Calculated properties

With HSE06 + one-dimensional multiphonon theory, we obtain for a complex of a carbon atom occupying a nitrogen lattice site and a vacant nitrogen site (C_N–Va_N) in beta-silicon nitride (on N bonded to 3 Si at 1.73 Å on average and N bonded to 3 Si at 1.74 Å on average, magnetization 1 μB per cell at charge +1 and 0 μB per cell at charge 0, not the lowest-energy form at charge +1) (remark: one charge is never the lowest (negative U); one vibration describes it poorly; from an extrapolated curve; such values missed their lab check badly, and real capture can be far faster) a hole trapping cross-section at 300 K, direct multiphonon mechanism, trap charge 0 before capture of 9.7e-15 cm², a hole trapping cross-section at 150 K, direct multiphonon mechanism, trap charge 0 before capture of 1.4e-14 cm², a hole trapping cross-section at 450 K, direct multiphonon mechanism, trap charge 0 before capture of 7.5e-15 cm², a direct multiphonon hole capture coefficient at 300 K for the defect in charge state 0 of 1.1e-07 cm³/s and a local Arrhenius activation energy of the cross-section for capturing a hole at charge 0, near 300 K of -0.02 eV.
With DD-r2SCAN + one-dimensional multiphonon theory with HSE06 coupling, we obtain for a complex of substitutional aluminum and substitutional nitrogen (Al_Si–N_Si) in diamond cubic silicon (Fd-3m) (total magnetic moment 0 μB for q = 0 and 1 μB for q = -1) (remark: the carrier changes its orbital on the way; from an extrapolated curve; such values missed their lab check badly, and real capture can be far faster) a direct MPE electron capture cross section at 300 K (initial charge 0) of 5.1e-16 cm².
With HSE06 + one-dimensional multiphonon theory, we obtain for a complex of a magnesium atom occupying a silicon lattice site and a silicon-on-carbon antisite defect (Mg_Si–Si_C) in 4H-silicon carbide (on the quasi-cubic site of C and the quasi-cubic site of Si, net spin 1 μB at charge +3 and 2 μB at charge +2) (remark: it has rearranged away from the named sites; one charge is never the lowest (negative U); one vibration describes it poorly; from an extrapolated curve; the repulsion is overstated; depends on where the coupling is taken; such values missed their lab check badly, and real capture can be far faster) a hole trapping cross-section at 300 K, direct multiphonon mechanism, trap charge +2 before capture of 1.8e-23 cm², a hole trapping cross-section at 450 K, direct multiphonon mechanism, trap charge +2 before capture of 1.4e-22 cm², a direct multiphonon hole capture coefficient at 300 K for the defect in charge state +2 of 1.6e-16 cm³/s and a local Arrhenius activation energy of the cross-section for capturing a hole at charge +2, near 300 K of 0.13 eV.
With DD-r2SCAN + one-dimensional multiphonon theory with HSE06 coupling, we obtain for a bismuth atom occupying a gallium lattice site (Bi_Ga) in monoclinic gallium oxide (at the Ga site with 6 O neighbors (average distance 2.00 Å), spin moment 1 μB in the +1 charge state and 0 μB in the 0 charge state) (remark: the host also self-traps holes; such values missed their lab check badly, and real capture can be far faster) a hole trapping cross-section at 300 K, direct multiphonon mechanism, trap charge 0 before capture of 2e-24 cm².
Calculations on a vanadium atom occupying a titanium lattice site in rutile (titanium dioxide) (total magnetic moment 1 μB for q = 0 and 2 μB for q = -1) with HSE06 + one-dimensional multiphonon theory (remark: depends on the cell's size; the host also self-traps holes; other routes probably dominate; depends on where the coupling is taken; such values missed their lab check badly, and real capture can be far faster) yield a hole trapping cross-section at 300 K, direct multiphonon mechanism, trap charge -1 before capture of 4.9e-20 cm², a hole trapping cross-section at 150 K, direct multiphonon mechanism, trap charge -1 before capture of 2.9e-20 cm², a hole trapping cross-section at 450 K, direct multiphonon mechanism, trap charge -1 before capture of 1.1e-19 cm², a direct multiphonon hole capture coefficient at 300 K for the defect in charge state -1 of 3.5e-13 cm³/s and a local Arrhenius activation energy of the cross-section for capturing a hole at charge -1, near 300 K of 0.04 eV.
With HISS + one-dimensional multiphonon theory with HSE06 coupling, we obtain for a carbon atom occupying an aluminum lattice site (C_Al) in alpha-alumina (total magnetic moment 2 μB for q = +3 and 1 μB for q = +2) (remark: the repulsion is overstated; such values missed their lab check badly, and real capture can be far faster) a hole trapping cross-section at 300 K, direct multiphonon mechanism, trap charge +2 before capture of 1.1e-21 cm².
With HISS + one-dimensional multiphonon theory with HSE06 coupling, we obtain for a complex of an yttrium atom occupying a zirconium lattice site and a vacant oxygen site (Y_Zr–Va_O) in ordered Hf0.5Zr0.5O2 (Pc) (on the O sublattice with 1 Hf and 2 Zr neighbours, average bond length 2.11 Å, total magnetization 1 μB for q = +2 and 0 μB for q = +1) (remark: the host also self-traps holes; from an extrapolated curve; such values missed their lab check badly, and real capture can be far faster) a hole trapping cross-section at 300 K, direct multiphonon mechanism, trap charge +1 before capture of 1.5e-16 cm².
With r2SCAN + one-dimensional multiphonon theory with HSE06 coupling, we obtain for an indium atom occupying a hafnium lattice site (In_Hf) in hafnium oxide (Pca21) (total magnetic moment 1 μB for q = -2 and 0 μB for q = -3) (remark: one charge is never the lowest (negative U); the same atoms are lower as another defect; one vibration describes it poorly; such values missed their lab check badly, and real capture can be far faster) a direct MPE electron capture cross section at 300 K (initial charge -2) of 1.4e-21 cm².